DFT results

LC-ωPBE-D3(BJ)/SMD//B3LYP-D4 predicts that OH⁻-induced rupture of the Si–C bond of Si(OH)2F-CH2SiH3 (a molecular model of SiC or SiCO) in aqueous media (3 added explicit waters, c(etchant) = 1 mol/L, along the associative path) (remark: this method missed its lab check) has a Gibbs energy of the reactant complex relative to the separated reactants (25 °C) of -16.2 kJ/mol, a Gibbs energy of the first transition state relative to the separated reactants (Si-O forms and 2 H transfers, 25 °C) of 43.5 kJ/mol, a Gibbs energy of the intermediate relative to the separated reactants (adduct, 25 °C) of 6.4 kJ/mol, a Gibbs energy of the second transition state relative to the separated reactants (Si-C breaks and H transfer, 25 °C) of 111.5 kJ/mol and a Gibbs energy of the product complex relative to the separated reactants (25 °C) of -89.7 kJ/mol.